Crystal  Symmetry  System  Functional  Density of states N(E) averaged over approximately EF ± 0.4 eV [states/eV per atom]
hexagonal WN  P6₃mc  Bi on the W site (site 2 of 2), site fraction 1/16  r2SCAN  0.370